First-principles data

Sc₁₁Zn₄Al₉ in Cmmm by r2SCAN => formation energy -0.4 eV/atom
Sr₂ZnSbS₅ in Cmc2₁ by r2SCAN => formation energy -1.3 eV/atom
Ca₃Ag₇Ga₂ in R3̄m by r2SCAN => formation energy -0.2 eV/atom
K₂NaPu₃O₁₂ in R3̄m by r2SCAN+U => formation energy -2.3 eV/atom
full-Heusler Fe₂TaAl in Fm3̄m by r2SCAN => formation energy -0.3 eV/atom
Na₂Cu(SO₄)₂·6H₂O in P2₁/c by r2SCAN+U => formation energy -1.4 eV/atom
ZrNi₄Ir in F4̄3m by r2SCAN => formation energy -0.4 eV/atom
Ca8NiN2 in C2/m by r2SCAN => formation energy -0.4 eV/atom
Cs₃Mg₂PuBr₉ in P3̄m1 by r2SCAN+rVV10 => formation energy -1.9 eV/atom
CrP4 in C2/c by r2SCAN => formation energy -0.3 eV/atom
WTeBr₉ in P2₁/m by r2SCAN+U+rVV10 => formation energy -0.4 eV/atom
LiCaBi in P6̄2m by r2SCAN+rVV10 => formation energy -1.0 eV/atom
CaLa₂YBi₄ in P2/m by r2SCAN+rVV10 => formation energy -1.1 eV/atom
Ni9Al2Sn in P4/mmm by r2SCAN => formation energy -0.3 eV/atom
NaFe₂Cl₈ in C2/m by r2SCAN+U+rVV10 => formation energy -1.0 eV/atom
Tl₃CeY₂Te₆ in C2/m by r2SCAN+rVV10 => formation energy -1.2 eV/atom
BaPd₂Ge₂ in Cmcm by r2SCAN => formation energy -0.7 eV/atom
PdGeSe in P21/c by r2SCAN => formation energy -0.4 eV/atom
Ba₄CuGa₃ in Pmm2 by r2SCAN => formation energy -0.3 eV/atom
Mg₄Co₂In₅ in P2/m by r2SCAN => formation energy 0.0 eV/atom
Mn₄P₃ in C2/m by r2SCAN => formation energy -0.6 eV/atom
Mg₃(AsO₄)₂ in Cmce by r2SCAN => formation energy -2.2 eV/atom; vs measured: Mg3(AsO4)2 (phase not stated): formation enthalpy -3091.3 kJ/mol, or -2.4646 eV/atom (298 K)
TiNi in Pnma by r2SCAN => formation energy -0.4 eV/atom; vs measured: TiNi (phase not stated): formation enthalpy -15.9 kcal/mol (298 K)
LaYCuZn in P4mm by r2SCAN => formation energy -0.3 eV/atom
Rb3Sr3IrO8 in R-3m by r2SCAN => formation energy -1.9 eV/atom
Sc₄OsCd₃ in P4/mmm by r2SCAN => formation energy -0.4 eV/atom
CsF3 in R-3m by r2SCAN => formation energy -1.6 eV/atom
TiV3(PO4)6 in R3 by r2SCAN+U => formation energy -2.5 eV/atom
Sc4RhGa3 in Pmm2 by r2SCAN => formation energy -0.7 eV/atom
Cs2Hg2CrBr4 in I4/mmm by r2SCAN+rVV10 => formation energy -1.2 eV/atom
TiO₂ in Pnma by r2SCAN => formation energy -3.3 eV/atom; vs measured: TiO2 (phase not stated): formation enthalpy -909 kJ/mol (298 K)
Ba₂Cu₂F₇ in P1̄ by r2SCAN+U => formation energy -2.9 eV/atom